Simulation summary

Calculations on the (110) surface of AlN [F-43m] (4.7 Å film) with DFT (PBE) yield a computed band gap of 1.59 eV. Measurements on bulk AlN (zincblende, F-43m) find a band gap of 5.4 eV (0 K).
Calculations on a (110) film of SnHfS₄ (around 8 Å thick, {100} surface in the parent cubic setting) with DFT (LDA) yield an ionization potential of 6.37 eV.
Calculations on Sn₂Al₂FeMn [P-4m2] with PET-OMat-S (machine-learned potential) yield a formation energy of -0.08 eV per atom.
With PET-MAD-S 1.6+D3(BJ) (machine-learned potential), we obtain for SbAsP₂ [P1] (remark: doubtful: it relaxed to a cell whose proportions differ from the given one's by over 8%) a volume of 23.2 Å³ per atom.
Calculations on a sheet of HfZr2Sn3Se12 with DFT (PBE) yield a formation energy of -0.79 eV per atom.
With DFT (LDA), we obtain for Ag replacing Mg in Mg₂Cs₂Br₃I₃ [P-6m2] (1 in every 6 substituted) a net spin moment of the cell of 0.999 μB and a largest spin moment on one atom of 0.180 μB.
Calculations on AlTa (11-20) [P-6m2] (7.3 Å thick) with DFT (r2SCAN) yield a work function of 3.86 eV.
With PET-OMAD-S (machine-learned potential), we obtain for Hf replacing Zr in rutile-type zirconium(IV) oxide (1 in every 8 substituted) a substitution energy of -0.31 eV.
With DFT (r2SCAN), we obtain for NbTaHf₂C₄ [C2/m] a formation energy of -0.96 eV per atom.
With DFT (PBEsol), we obtain for Ta substituting for Nb in NbMoS4 [Cm] (16.7% Ta) (remark: doubtful) a density of states within about 0.4 eV of the Fermi level of 0.429 states/eV per atom.
With rSCAN, we obtain for Ga2AlP2As [P3m1] a hole mass (harmonic mean over directions) of 0.255 m_e.
With DFT (r2SCAN), we obtain for Cl replacing Te (6-fold site) in a sheet of GeIn₂Te₄ (25% Cl-doped) a lattice constant a of 4.213 Å, a height between the outermost atoms of 10.74 Å, a mean distance from the doped site to its 6 nearest neighbours of 3.146 Å and a change in area per atom of -1.978 %.